First-principles data

crystal  symmetry  case  theory  remark  result  experimental value
MgGeO2  Cmc2_1  under uniaxial strain of -0.75% in the [010] direction  rev-vdW-DF2  -  maximum first-shell bond length around germanium 2.197 Å; mean strain normal to the load axis 0.193 %  -
IrNi  Pm-3m  under 1.5 GPa pressure  DFT (r2SCAN)  -  near-Fermi-level density of states (DOS, window half-width ≈ 0.2 eV) 1.049 states/eV per atom; mean magnitude of the group velocity on the Fermi surface 4.427 10⁵ m/s  -
CuAgBr2  P-4m2  cell parameters taken from AgCuCl2  vdW-DF-cx  doubtful: it relaxed to a cell whose proportions differ from the given one's by over 8%  minimum optical phonon frequency ω_min at the Γ point (imaginary modes negative) 16.98 1/cm  -
TaCo  Pm-3m  -  DFT-PBEsol  not the ground state  mean magnitude of the group velocity on the Fermi surface 2.585 10⁵ m/s; maximum spin magnetic moment on a single atom 1.149 μB  -
InLa3O  Pm-3m  cell parameters taken from Pr3InO  MACE-MPA-0 (machine-learned potential)  -  compression modulus 76 GPa  -
ordered ZnS0.5Se0.5  P3m1  under biaxial strain of +1% in the (0001) plane, other dimensions fixed  DFT (r2SCAN)  -  effective mass of electrons 0.17 m₀  -
BiSbSTe2  R3m  -  SevenNet-0+D3(BJ) (machine-learned potential)  without LO-TO splitting  top zone-centre optical mode 214 1/cm  -
Ti2ZrBa3O9  Cmmm  under uniaxial strain of +1.5% in the [100] direction  MACE-MPA-0+D3(BJ) (machine-learned potential)  -  strain energy 2.361 meV atom⁻¹; tension-positive uniaxial stress 3.666 GPa  -
WCrO6  P4/mmm  -  PET-OMat-S (machine-learned potential)  -  G_H 98.56 GPa; Hill-averaged Young's modulus 239.9 GPa; C11 441.5 GPa; C12 15.34 GPa; C13 0.79 GPa; C33 361.8 GPa  -
ZnPbSe2  R3m  under 3 GPa pressure  DFT-PBEsol  -  lattice constant a 3.962 Å; unit cell dimension c 23.96 Å; ρ_calc 6.585 g/cm3; mean nearest-neighbor separation 2.514 Å; shortest center-to-vertex distance in the Pb coordination polyhedron 2.786 Å; maximum first-shell bond length around lead 2.786 Å  -
B3PAs2  Imm2  +2.4% (100) biaxial strain  DFT (r2SCAN)  -  atomic volume 14 Å^3/atom  -
Mn2InSb  P-6m2  -  DFT-PBE  doubtful: it includes the strain energy of another functional's geometry  formation energy from the elements 0.1 eV per atom  -
FeSn2  Fmmm  +2% uniaxial strain along [001], other dimensions held  DFT-PBEsol  -  mean nearest-neighbor separation 2.720 Å; shortest center-to-vertex distance in the Fe coordination polyhedron 2.625 Å; maximum first-shell bond length around iron 2.784 Å  -
HfSiO4 (hafnium silicate)  Cmmm  cell parameters taken from GeSiO4  DFT-PBE  -  computed band gap 2.0 eV  unstrained HfSiO4 (amorphous): band gap = 6.0 eV
FeMnLi2O4  I-4m2  under uniaxial strain of -2% in the [110] direction  DFT-PBE  -  tension-positive uniaxial stress -4.590 GPa  -
ZrS2  P-3m1  on the lattice of TiS2  optB88-vdW  -  minimum optical phonon frequency ω_min at the Γ point (imaginary modes negative) 151.3 1/cm  -